[r2SCAN+D3(BJ)+SOC] Re4Al11 (space group #2), neutral C at an interstitial site, rhenium-rich, 30 atoms/cell (remark: doubtful: it includes the strain energy of another functional's geometry): formation energy = 1.42 eV
[DFT-PBEsol] Cu3Ge (space group #221): V/N = 12.2 Å^3/atom
[DFT (r2SCAN)] ZrPd14Bi (space group P4/mmm), neutral Pd vacancy (site 4 of 5), 32-atom cell: average nearest-neighbor outward relaxation at the defect site = -0.044 Å, maximum host-atom displacement Δr_max = 0.105 Å
[r2SCAN+D3(BJ)] Cu2HfS3(010) surface (space group #11), 3.6 Å slab: surface energy σ = 0.55 J/m2
[GAM] La4BiAs2Te (space group #2) (remark: doubtful: it includes the strain energy of another functional's geometry): enthalpy of formation = -0.97 eV atom⁻¹
[r2SCAN+D3(BJ)] Zr2Al2Si2C5 (space group #166), O at the C position (4-fold site), 1 out of 15: density of states within about 0.4 eV of the Fermi energy = 0.148 states/eV per atom
[hybrid DFT (HSE06)] WPd4Au (space group #47), Li at the Pd position (next to 4 Au, 7 Pd and 1 W), 1 out of 24: density of states within about 0.4 eV of the Fermi energy = 0.408 states/eV per atom
[DFT-PBEsol] NbZn2Ga (space group P4/mmm), Al substituting for Ga, 1 in 8: density of states within about 0.4 eV of the Fermi energy = 0.233 states/eV per atom
[PET-OMAD-S (machine-learned potential)] YScAl4 (space group #216), Mg at the Sc position, 1 out of 8: substitution energy E_sub = 1.26 eV
[hybrid DFT (HSE06)] Mg4Pd2Ag3 (space group P-3m1), (10-10) surface, 3.9 Å film (remark: doubtful): work function φ = 3.57 eV
[hybrid DFT (HSE06)] CaPtSn (space group #157), neutral vacancy on the Pt sublattice (next to 6 Ca and 3 Sn), pure-element reservoirs, 27-atom supercell (remark: doubtful: it includes the strain energy of another functional's geometry): formation energy = 1.91 eV
[DFT (r2SCAN)] Pt4GaSn(101) surface (space group #123), 10.2 Å slab: surface energy σ = 1.37 J/m2
[HSE03] Cs2CaCl2I2(100) surface (space group #139), 5.4 Å slab (remark: doubtful: it includes the strain energy of another functional's geometry): surface energy σ = 0.16 J/m2
[DFT (r2SCAN)] YCu3Al2 (space group Cmcm), neutral Al-on-Y antisite, 24-atom cell: average nearest-neighbor outward relaxation at the defect site = -0.183 Å, maximum host-atom displacement Δr_max = 1.341 Å
[DFT-PBEsol] Mg5In(100) surface (space group #38), 9.7 Å slab: work function φ = 3.56 eV
[DFT (r2SCAN)] CuAu-ordered CuInS2, Li at the Cu position, 1 out of 8: lattice constant a = 3.940 Å, length of lattice vector c = 5.509 Å, average of the 4 shortest interatomic distances from the doping site = 2.406 Å, ΔV_atom/V_atom = 0.751 %